DFT results

According to r2SCAN meta-GGA, In<sub>2</sub>K<sub>2</sub>GeO<sub>6</sub> (C2/m) has an electrons per atom (filled shells, K 3p) of 5.9, a band centre from the valence band top (filled shells, K 3p) of -12.16 eV, an electrons per atom (filled shells, In 5s) of 0.6, a band centre from the valence band top (filled shells, In 5s) of -4.33 eV, an electrons per atom (filled shells, In 5p) of 0.7 and a band centre from the valence band top (filled shells, In 5p) of -2.69 eV.
At the r2SCAN+rVV10 level, UPbCa<sub>2</sub>S<sub>6</sub> (R3) shows a distance to the next valence band of 0.77 eV.
At the r2SCAN shifted to the HSE06 gap+SOC level, K2LaBiO4 (P2/m) shows a refractive index at 589 nm (perpendicular to the ab plane) of 2.08, a refractive index at 589 nm (along b) of 2.26 and a refractive index at 589 nm (along a) of 2.27.
According to r2SCAN meta-GGA, BaNbB<sub>2</sub>O<sub>6</sub> (R-3) has an energy above hull of 52 meV/atom, a cohesive energy of 6.63 eV/atom and a density of 4.52 g/cm³.
At the r2SCAN meta-GGA level, IrLa<sub>2</sub>Rb<sub>2</sub>O<sub>7</sub> (R-3c) shows an electron density of states mass of 13 m_e, an effective density of conduction states at 300 K of 1.2e+21 per cm³, a distance to the next conduction band of its spin of 0.00 eV, a hole mass of 8.3 m_e, a hole density of states mass of 10 m_e and an effective density of valence states at 300 K of 8.1e+20 per cm³.
According to r2SCAN meta-GGA, RuWV<sub>2</sub> (P4/mmm) has a mean Bader charge (V) of 0.93 e, a mean Bader charge (W) of -0.71 e and a mean Bader charge (Ru) of -1.15 e.
According to r2SCAN meta-GGA, GaCaBaGeN (P2<sub>1</sub>/m) has a nearest neighbours (Ga–N) of 1.89 Å, a nearest neighbours (Ga–Ge) of 2.46 Å, a nearest neighbours (Ca–N) of 2.57 Å and a nearest neighbours (Ba–N) of 2.63 Å.
At the HSE06 hybrid DFT level, Ga<sub>5</sub>P<sub>3</sub>Se<sub>2</sub>S (Pmm2) shows a calculated band gap of 2.35 eV.